Formula  Space group  Case  Theory  Remark  Result  experimental value
RbAgZrTe3  No. 11  -  r2SCAN  -  compression modulus 23 GPa  -
FeB-type titanium monosilicide  -  neutral vacant Ti site (Va_Ti), Ti-rich  r2SCAN  -  energy of formation 3.43 eV  -
Li3MnCr2O6  P-1  -  r2SCAN+U  -  D_calc 4.29 g/cm3; decomposition energy (negative if stable) 13 meV per atom  -
Sc7Al8TiF48  No. 148  -  r2SCAN  the magnetic order is undecided  magnetic moment per atom 0.02 μB/atom  -
PbFeO(BO3)  No. 62  -  r2SCAN+rVV10  -  D_calc 6.51 g/cm3; decomposition energy (negative if stable) 15 meV per atom; cohesion energy 5.62 eV per atom  -
MgGa2SiN4  I-42m  -  optB86b-vdW  -  cell volume per atom 11.1 Å^3/atom  -
Sc5HfN4  No. 12  -  r2SCAN+rVV10  -  shear modulus μ 111 GPa; elastic modulus (E) 270 GPa  -
Ti3Rh2Cd3  P-62m  (11-21) surface  r2SCAN  -  γ_surf 1.54 J/m^2  -
MoSi2-type Au2Al  I4/mmm  -  r2SCAN  -  enthalpy of formation -0.31 eV per atom  Au2Al (γ): formation enthalpy -104.7 kJ/mol, or -0.3617 eV/atom
(1 1 0)-oriented Zr5Ge4 surface  No. 92  -  r2SCAN  -  work function φ 4.23 eV  -
wadeite-type K2TiSi3O9  -  -  r2SCAN+rVV10, averaged at 300 K  -  ⟨mh*⟩ 4.48 m0  -
(11-20)-oriented K3Bi2I6Br3 surface  No. 164  -  r2SCAN+rVV10  perhaps lowered by a distortion  γ_surf 0.14 J/m^2  -
PrAg2In  Fm-3m  -  r2SCAN  -  D_calc 8.66 g/cm3; decomposition energy (negative if stable) -5 meV per atom; electronic DOS g(EF) 0.32 per eV per atom  -
Sr16Ge7O28(PO4)  P1  -  r2SCANh  -  enthalpy of formation -2.75 eV per atom  -
U2Ir  No. 12  -  r2SCAN  -  enthalpy of formation -0.37 eV per atom  -
RbSn3As3  No. 62  -  HSEsol  -  calculated direct band gap 1.26 eV; bandgap calculated with spin–orbit coupling (SOC) 1.08 eV; D_calc 5.31 g/cm3; decomposition energy (negative if stable) -54 meV per atom  -
(0 1 3)-oriented ZrTiMo surface  No. 74  -  r2SCAN  -  γ_surf 2.20 J/m^2  -
Ca5Au2  No. 15  -  r2SCAN  -  enthalpy of formation -0.57 eV per atom  -
BiSc3S6  No. 11  -  r2SCAN  -  electronic part of the relative permittivity at the r²SCAN level 9.28  -
Zr3S  P42/n  (130) surface  r2SCAN+rVV10  -  work function φ 3.31 eV  -
tin(IV) sulfide (SnS2)  No. 227  -  r2SCAN  -  calculated E_gap 1.53 eV  SnS2 (hexagonal, P-3m1): band gap 2.3 eV
Ca7Au(O2)8  No. 1  -  PBEsol  -  enthalpy of formation -1.73 eV per atom  -
AgCd2GaSe4  I-42m  (001) surface  r2SCAN+rVV10  -  γ_surf 0.55 J/m^2  -
V2Se  P4/nmm  (001) surface  r2SCAN  -  DFT-r2SCAN adsorption energy of atomic hydrogen 0.76 eV  -
(1 0 0)-oriented La2Bi4O9 surface  No. 5  -  r2SCAN+rVV10  the crystal distorts in a learned potential  χ (semilocal DFT) 2.46 eV; depth of the valence band maximum below the vacuum level in semilocal DFT 4.30 eV  -
Cs2Li3GaO4  No. 72  -  r2SCAN  -  magnetic moment per atom 0.00 μB/atom  -
alpha-scandium oxide hydroxide  No. 62  -  HSE06  -  calculated direct band gap 6.61 eV; D_calc 3.27 g/cm3; decomposition energy (negative if stable) -3 meV per atom  ScO(OH) (orthorhombic, Cmcm): density 3020 kg/m³
NiPdTe  No. 62  -  r2SCAN  -  cell volume per atom 16.6 Å^3/atom  -
ScSbS3  No. 62  atoms: as cut  G0W0@r2SCAN  -  bandgap calculated with G0W0 2.32 eV  -
KSnO2  No. 2  -  r2SCAN+rVV10  -  cell volume per atom 17.0 Å^3/atom  -
Sc2Fe3Ir  R-3m  -  r2SCAN, quasi-harmonic to first order  -  mean linear thermal expansion coefficient at room temperature from r2SCAN 8.3 ppm/°C; linear thermal expansivity α averaged from 300 K to 1000 K using the r2SCAN meta-GGA 8.7 ppm/°C; average Grüneisen parameter at room temperature (r2SCAN) 1.40; thermal pressure coefficient αK_T at room temperature calculated with r²SCAN 3.53 MPa/K  -
(0 0 1)-oriented Mg8Tl surface  No. 12  -  r2SCAN  -  work function φ 3.86 eV  -